Ir₂LaB₂C(100) slab [I4/mmm], slab thickness = 7.7 Å | r²SCAN+SOC | E_vac − EF 4.13 eV
CoY₃(100) slab [Pnma], slab thickness = 10.3 Å | r²SCAN | E_vac − EF 2.75 eV